Simulation summary

Calculations on Hf$_2$Pd [I4/mmm] (+1% (001) biaxial strain, out-of-plane dimension fixed) with PBE+SOC yield a near-Fermi-level density of states (DOS, window half-width ≈ 0.2 eV) of 0.601 states/eV per atom and a Fermi velocity averaged over the Fermi surface of 4.738 10⁵ m/s. With DFT (r2SCAN), we obtain for NiAs-type ScTe (ε_[0001] = -2.4%, uniaxial) a near-Fermi-level density of states (DOS, window half-width ≈ 0.2 eV) of 0.692 states/eV per atom, a Fermi velocity averaged over the Fermi surface of 3.664 10⁵ m/s, a Drude ħω_p (rms average over x, y and z) of 3.115 eV, an ab-plane unscreened plasma frequency of 2.439 eV, an intraband plasma energy for polarisation parallel to the c axis of 4.147 eV and a mean ρ$_0$ × λ over crystal directions of 20.05 10⁻¹⁶ Ω m².